Calculated properties

- InCo4NiSe8 (space group F-43m): PET-OMat-S (machine-learned potential) volume 19.1 Å³/atom
- NbTaGe (space group I4/mmm): HSE06 density of states within about 0.2 eV of the Fermi level 0.424 states/eV per atom, shear modulus (Hill average) 62.20 GPa, Young's modulus (Hill average) 168.2 GPa, elastic constant C11 222.4 GPa, elastic constant C12 191.7 GPa, elastic constant C13 126.3 GPa
- CaCrH6 (space group R-3): LDA (remark: doubtful: it relaxed to a cell whose proportions differ from the given one's by over 8%) energy of formation -0.18 eV/atom
- VAu5As (space group P4/mmm): GGA-PBEsol (remark: not the ground state) net moment 0.38 μB/atom